Computed values

Within r²SCAN, rhombohedral Sn5S2Se2Te in #160 (at 1 GPa) (remark: doubtful: the cell's symmetry or starting geometry may have kept it from a lower structure) is found to have a theoretical band gap of 0.00 eV. Within HSE06+D3, orthorhombic CSe2 (carbon diselenide) in #64 (remark: doubtful) is found to have a CBM effective mass of 1.49 m0. orthorhombic CBr3F (tribromofluoromethane) in #62 (at 1.5 GPa) was studied in r²SCAN+D3(BJ) (remark: doubtful), where its mh* (harmonic average over directions) equals 2.768 m0. KIn3P2Te2 in P-4m2 was studied in PBEsol (remark: without LO-TO splitting), where its maximum zone-center phonon frequency (no LO-TO splitting) equals 305 1/cm. Within r²SCAN+D3(BJ), C17H13F3O5S in P-1 (at 2 GPa) is found to have a mh* (harmonic average over directions) of 1.654 m0. Within HSE06, hexagonal FeTa6P2 in #189 (+2.25% shear strain between [1-100] and [11-20]) is found to have a D(E) averaged from about 0.2 eV below to about 0.2 eV above EF of 0.545 states/eV per atom, a strain-induced change in total energy of 2.600 meV/atom and a shear stress of 2.416 GPa. Within r²SCAN, rhombohedral SnB2VO6 in #148 is found to have a volume per atom of 10.8 Å³ per atom. Within r²SCAN+rVV10, trigonal Ga2Fe2O5 in #164 (spins alternating (11-20) planes) is found to have a volume per atom of 10.9 Å³ per atom. tetragonal Ga2S2Te in #109 (+0.5% uniaxial strain along [100]) was studied in r²SCAN (remark: doubtful), where its mh* (harmonic average over directions) equals 1.718 m0. Within PBEsol, La5CoSn in P4/mmm (-3.6% biaxial strain in the (001) plane) is found to have a strain-induced change in total energy of 19.11 meV/atom and a mean in-plane stress (negative in compression) of -3.057 GPa. rhombohedral BeSnS2 in #166 (at 1.5 GPa) was studied in r²SCAN+rVV10, where its D(E) averaged from about 0.2 eV below to about 0.2 eV above EF equals 0.148 states/eV per atom. Li4Ba2SrCaP4 in C2/m (-0.75% uniaxial strain along [100]) was studied in PBEsol, where its mh* (harmonic average over directions) equals 0.222 m0, its strain-induced change in total energy equals 0.236 meV/atom and its σ_uniaxial (tensile > 0) equals -0.410 GPa. Within LDA, BaCu4Se3 in Cmcm (+3% biaxial strain in the (100) plane, other dimensions held) is found to have a D(E) averaged from about 0.4 eV below to about 0.4 eV above EF of 0.081 states/eV per atom. Within PBEsol, triclinic Hg2SnZn3S6 in #1 (remark: doubtful) is found to have a static relative permittivity of 14.9. Within HISS, W3C2 in Cmcm is found to have a wavenumber of the lowest-lying optical phonon at the Brillouin zone centre (negative if imaginary) of -29.83 1/cm. orthorhombic ZnBe2S2Se in #36 was studied in MACE-MPA-0 (machine-learned potential), where its B0 equals 80 GPa.